Simulation summary

amorphous oxide of In and Zn in the atomic ratio 1:3, Zn atom (bonded to 5 O; 2.67 Å from the defect) at interstitial H (charge -1; as H on metal; nearest metals Zn at 1.7 Å, Zn at 1.7 Å, Zn at 2.5 Å, Zn at 2.7 Å and Zn at 2.8 Å)
functional: HSE06 on r²SCAN geometries
remark: such values missed their lab check; a learned potential made the glass; usually not the lowest form at this charge
⁶⁷Zn C_Q: -12.7 MHz

low-density amorphous InGaZnO4 (5.24 g/cm³), Zn atom (bonded to 4 O at 1.93 to 2.10 Å), pristine structure from quench run 7
functional: HSE06 on r²SCAN geometries
remark: such values missed their lab check; a learned potential made the glass
⁶⁷Zn C_Q: 21.0 MHz

amorphous InGaZnO_x (In/Ga/Zn molar ratio 1/1/2), Zn atom (bonded to 4 O at 1.92 to 2.15 Å), pristine structure from quench run 6
functional: LAK on r²SCAN geometries
remark: such values missed their lab check; a learned potential made the glass
⁶⁷Zn C_Q: -23.1 MHz